First-principles data

crystal, symmetry, case, functional, remark, result
Si-I, -, "Crᵢ-C_Si pair, net spin 5 μB at charge +1 and 4 μB at charge 0, in a metastable form at charge 0", HISS, the pair isn't bound at some charges; a lower electronic state isn't ruled out; such values missed their lab check, "spectral width of the emission at T = 0 K (h⁺ capture, initial q = 0) 0.10 eV"
beta-Ga₂O₃, -, "v_O-N_O pair, on the O site with 3 Ga neighbours at a mean 1.91 Å and the O site with 4 Ga neighbours at a mean 2.01 Å, net spin 0 μB at charge +1 and 1 μB at charge 0, in a metastable form at charge +1", HISS, one charge is never the lowest (negative U); one vibration describes it poorly; the host also self-traps holes; such values missed their lab check, "spectral width of the emission at T = 0 K (h⁺ capture, initial q = 0) 0.51 eV"
α-quartz SiO2, P3221, "Tc on Si's site, net spin 3 μB at charge 0 and 4 μB at charge -1", DD-r2SCAN, such values missed their lab check, "PL FWHM (0 K, electron capture, initial charge 0) 0.57 eV; spectral width of the emission at T = 0 K (h⁺ capture, initial q = -1) 0.63 eV"
cubic Y₂O₃, -, "Bi_Y center, on the Y site with 6 O neighbours at a mean 2.28 Å, net spin 0 μB at charge -2 and 1 μB at charge -3, in a metastable form at charge -3", HISS, one charge is never the lowest (negative U); the host also self-traps holes; such values missed their lab check, "spectral width of the emission at T = 0 K (h⁺ capture, initial q = -3) 0.51 eV"
zinc-blende GaAs, F-43m, "Ir on Ga's site, net spin 1 μB at charge +1 and 2 μB at charge 0", DFT-HSE06, the spin is unsure; such values missed their lab check, "PL FWHM (0 K, electron capture, initial charge +1) 0.11 eV; spectral width of the emission at T = 0 K (h⁺ capture, initial q = 0) 0.11 eV"
cubic GaP, -, "Cu_Ga center, net spin 2 μB at charge 0 and 1 μB at charge -1", DD-r2SCAN, such values missed their lab check, "PL FWHM (0 K, electron capture, initial charge 0) 0.12 eV; spectral width of the emission at T = 0 K (h⁺ capture, initial q = -1) 0.11 eV"
4H-SiC, P63mc, "Y on Si's site, on the quasi-cubic site of Si, net spin 0 μB at charge +1 and 1 μB at charge 0", DFT-HSE06, the spin is unsure; may be a broken-symmetry spin state; such values missed their lab check, "PL FWHM (0 K, electron capture, initial charge +1) 0.28 eV"
hafnon (HfSiO₄), -, "Co_Hf center, net spin 5 μB at charge 0 and 4 μB at charge -1", DD-r2SCAN, such values missed their lab check, "PL FWHM (0 K, electron capture, initial charge 0) 0.62 eV"
monoclinic HfO2, P21/c, "W on Hf's site next to interstitial H, net spin 0 μB at charge +3 and 1 μB at charge +2", DFT-r2SCAN, the pair isn't bound at some charges; the host also self-traps holes; such values missed their lab check, "spectral width of the emission at T = 0 K (h⁺ capture, initial q = +2) 0.51 eV"
wurtzite GaN, -, "Taᵢ center, net spin 1 μB at charge +4 and 0 μB at charge +3, in a metastable form at charge +3", DFT-HSE06, the same atoms are lower as another defect; such values missed their lab check, "PL FWHM (0 K, electron capture, initial charge +4) 0.32 eV"
HfZrO₄, "Pc, monoclinic", "Sb_Hf center, net spin 1 μB at charge 0 and 0 μB at charge -1", HISS, one charge is never the lowest (negative U); the host also self-traps holes; such values missed their lab check, "spectral width of the emission at T = 0 K (h⁺ capture, initial q = -1) 0.57 eV"
m-ZrO₂, -, "C_O center, on the O site with 3 Zr neighbours at a mean 2.09 Å, net spin 2 μB at charge +2 and 1 μB at charge +1, in a metastable form at charge +2", DFT-r2SCAN, one charge is never the lowest (negative U); the host also self-traps holes; such values missed their lab check, "spectral width of the emission at T = 0 K (h⁺ capture, initial q = +1) 0.51 eV"
c-BN, -, "Co_B center, net spin 2 μB at charge 0 and 3 μB at charge -1", DFT-HSE06, such values missed their lab check, "PL FWHM (0 K, electron capture, initial charge 0) 0.57 eV; spectral width of the emission at T = 0 K (h⁺ capture, initial q = -1) 0.53 eV"
2H-AlN, -, "Na_Al center, net spin 1 μB at charge -1 and 0 μB at charge -2", DFT-HSE06, such values missed their lab check, "PL FWHM (0 K, electron capture, initial charge -1) 0.58 eV"
ZnTe, "F4̄3m, cubic", "Sn_Zn center, net spin 1 μB at charge +1 and 0 μB at charge 0", DFT-HSE06, such values missed their lab check, "PL FWHM (0 K, electron capture, initial charge +1) 0.15 eV; spectral width of the emission at T = 0 K (h⁺ capture, initial q = 0) 0.14 eV"
alpha-Al2O3, R-3c, "C on O's site, net spin 0 μB at charge +2 and 1 μB at charge +1", DD-r2SCAN, it has rearranged away from the named sites; a lower electronic state was found; one charge is never the lowest (negative U); such values missed their lab check, "PL FWHM (0 K, electron capture, initial charge +2) 0.99 eV; spectral width of the emission at T = 0 K (h⁺ capture, initial q = +1) 0.65 eV"
beta-Si₃N₄, -, "Hᵢ-Ge_Si pair, net spin 1 μB at charge -2 and 0 μB at charge -3, in a metastable form at charge -2", DD-r2SCAN, it has rearranged away from the named sites; one charge is never the lowest (negative U); the pair isn't bound at some charges; such values missed their lab check, "spectral width of the emission at T = 0 K (h⁺ capture, initial q = -3) 0.55 eV"
α-quartz GeO₂, -, "N_O center, net spin 1 μB at charge +2 and 2 μB at charge +1, in a metastable form at charge +1", DD-r2SCAN, it has rearranged away from the named sites; the same atoms are lower as another defect; such values missed their lab check, "PL FWHM (0 K, electron capture, initial charge +2) 0.50 eV; spectral width of the emission at T = 0 K (h⁺ capture, initial q = +1) 0.46 eV"
wurtzite ZnO, P63mc, "Pb on Zn's site, net spin 1 μB at charge +1 and 0 μB at charge 0", DD-r2SCAN, such values missed their lab check, "PL FWHM (0 K, electron capture, initial charge +1) 0.43 eV; spectral width of the emission at T = 0 K (h⁺ capture, initial q = 0) 0.44 eV"
C, "Fd3̄m, cubic", "Hᵢ-v_C pair, net spin 2 μB at charge -1 and 1 μB at charge -2", HISS, such values missed their lab check, "PL FWHM (0 K, electron capture, initial charge -1) 0.26 eV; spectral width of the emission at T = 0 K (h⁺ capture, initial q = -2) 0.27 eV"
hexagonal La₂O₃, "P3̄m1, trigonal", "Ge_La center, net spin 1 μB at charge 0 and 0 μB at charge -1, in a metastable form at charge 0", DD-r2SCAN, one charge is never the lowest (negative U); the host also self-traps holes; such values missed their lab check, "spectral width of the emission at T = 0 K (h⁺ capture, initial q = -1) 0.51 eV"
zinc-blende CdTe, F-43m, "Sb on Cd's site, net spin 1 μB at charge +2 and 0 μB at charge +1", DD-r2SCAN, such values missed their lab check, "PL FWHM (0 K, electron capture, initial charge +2) 0.14 eV"
cubic Sc₂O₃, "Ia3̄, cubic", "F_O center, net spin 1 μB at charge 0 and 0 μB at charge -1", DFT-HSE06, such values missed their lab check, "spectral width of the emission at T = 0 K (h⁺ capture, initial q = -1) 0.56 eV"
rutile SnO₂, "P4₂/mnm, tetragonal", "Cu_Sn center, net spin 3 μB at charge 0 and 2 μB at charge -1", HISS, the spin is unsure; such values missed their lab check, "PL FWHM (0 K, electron capture, initial charge 0) 0.52 eV"
zinc-blende ZnS, "F4̄3m, cubic", "Ge_Zn center, net spin 1 μB at charge +1 and 0 μB at charge 0", HISS, such values missed their lab check, "PL FWHM (0 K, electron capture, initial charge +1) 0.38 eV; spectral width of the emission at T = 0 K (h⁺ capture, initial q = 0) 0.32 eV"
cubic In₂O₃, -, "Pd_In center, on the In site with 6 O neighbours at a mean 2.18 Å, net spin 0 μB at charge +1 and 1 μB at charge 0", DFT-HSE06, the host also self-traps holes; such values missed their lab check, "spectral width of the emission at T = 0 K (h⁺ capture, initial q = 0) 0.52 eV"
MgO, Fm-3m, "Re on Mg's site, net spin 1 μB at charge 0 and 0 μB at charge -1", DFT-r2SCAN, such values missed their lab check, "spectral width of the emission at T = 0 K (h⁺ capture, initial q = -1) 0.68 eV"
Si2N2O, Cmc21, "Fe on Si's site, net spin 3 μB at charge +1 and 4 μB at charge 0", DD-r2SCAN, the spin is unsure; such values missed their lab check, "PL FWHM (0 K, electron capture, initial charge +1) 0.67 eV"